DFT results

We ran r2SCAN on tetragonal CaNi2P2 (I4/mmm) and found that its volume is 14.1 Å³/atom.
We ran r2SCAN on Ba4SbTe2Cl (I4/mmm) and found that its volume is 42.6 Å³/atom.
When tetragonal Sr4IrRu (P4/mmm) is calculated with HSE06 (remark: doubtful: the cell and its end members may not have kept one structure), the energy of mixing from Sr2Ir and Sr2Ru in the Fm-3m structure is -5.958 meV/atom.
We ran PBEsol on tetragonal MoFe2Rh (I4/mmm) and found that its elastic constant C12 is 121.5 GPa, its elastic constant C13 is 75.62 GPa, its elastic constant C33 is 182.3 GPa, its elastic constant C44 is 191.3 GPa, its largest spin moment on one atom is 0.640 μB and its Poisson's ratio (Hill average) is 0.136.
We ran B3PW91 on cubic BaSiO3 (Pm-3m) (on the lattice of SrSiO3) and found that its calculated smallest direct gap is 4.784 eV.
We ran r2SCAN on hexagonal CdSnSSe (P-6m2) and found that its calculated smallest direct gap is 0.389 eV.
We ran r2SCAN on tetragonal BaMgAg2In (I-4m2) and found that its energy of formation is -0.30 eV/atom.
We ran PBEsol on cubic LiTaIrAl (F-43m) (at 12 GPa) (remark: doubtful) and found that its mean electronic relative permittivity is 20.84 and its long-wavelength refractive index (mean over directions) is 4.565.
We ran HSE06 on hexagonal WCoGe (P63mc) (on the lattice of NbCoGe) and found that its density of states within about 0.2 eV of the Fermi level is 0.506 states/eV per atom.
We ran PBEsol on tetragonal NaHg2AlS4 (I-42m) and found that its elastic constant C13 is 44.15 GPa, its elastic constant C33 is 48.41 GPa, its elastic constant C44 is 22.18 GPa, its Poisson's ratio (Hill average) is 0.365, its longitudinal speed of sound in a polycrystal is 3.702 km/s and its transverse speed of sound in a polycrystal is 1.705 km/s.
When tetragonal Ag2ZnGa (I-4m2) is calculated with HSE06 (remark: doubtful: it includes the strain energy of another functional's geometry), the energy of formation is -0.01 eV/atom.
We ran r²SCAN+rVV10+SOC on trigonal K2Ta2SeS3 (P3m1) and found that its energy of formation is -1.32 eV/atom.
When rhombohedral Sn3S (R-3c) is calculated with r2SCAN, the energy of formation is 0.10 eV/atom.
We ran PET-MAD-S 1.6 (machine-learned potential) on triclinic Sc4La3BiO12 (P1) (-1% biaxial strain in the (001) plane) and found that its volume is 13.2 Å³/atom.
When orthorhombic Cd3S2Se (Pmn21) is calculated with LDA, the calculated band gap is 0.55 eV.
We ran MS-PBEl on rhombohedral NbSi3CGe3 (R3m) and found that its density of states within about 0.2 eV of the Fermi level is 0.392 states/eV per atom.
We ran r2SCAN on MgHfPd2 (Cmmm) and found that its lattice constant a is 4.617 Å, its lattice constant b is 4.622 Å, its lattice constant c is 6.526 Å, its density is 9.913 g/cm³, its mean distance to the nearest neighbour is 2.811 Å and its mean distance from Pd to its 14 nearest neighbours is 3.015 Å.
We ran r2SCAN on CdZn3W4O16 (P2) and found that its energy of formation is -2.11 eV/atom.
We ran r2SCAN on tetragonal Cs2AuCl (P4/mmm) and found that its hole mass (harmonic mean over directions) is 0.618 m_e.
We ran PBEsol on triclinic Nb4N4S3O (P1) and found that its volume is 13.3 Å³/atom.
We ran optB88-vdW on hexagonal SrPdAs (P63/mmc) and found that its lowest optical phonon at the zone centre (negative if imaginary) is 61.24 cm⁻¹.
We ran SCAN on monoclinic Sn6S5Te (C2/m) (remark: doubtful: it includes the strain energy of another functional's geometry) and found that its energy of formation is -0.34 eV/atom.
We ran HSE06 on orthorhombic InAlB2P4 (Pmm2) (at 5 GPa) and found that its volume is 16.0 Å³/atom.
We ran r2SCAN on monoclinic Li6YLuAs4 (C2/m) (+2% biaxial strain in the (100) plane) and found that its volume is 17.7 Å³/atom.